formula & symmetry & system & method & remark & result \\
\hline
BAl3As4 & P-43m & - & PET-OMat-S (machine-learned potential) & - & total energy with respect to the Amm2-ordered phase -24.54 meV per atom \\
YScSi2O7 & C2 & +1% equibiaxial strain in (001) & PBE & - & longest center-to-vertex distance in the Sc coordination polyhedron 2.161 angstrom; strain along the (001) plane normal -1.036 % \\
Pt-Pb compound PtPb4 & P4/nbm & at p = 3 GPa & PBE & doubtful: the k-mesh, or the interpolation on it, may be too coarse & N(E) within ~0.2 eV of EF 0.478 states/eV per atom \\
CuGaPCl & R3m & +4.5% [0001] uniaxial strain & PET-MAD-S 1.6 (machine-learned potential) & - & V/N 20.8 Å^3/atom \\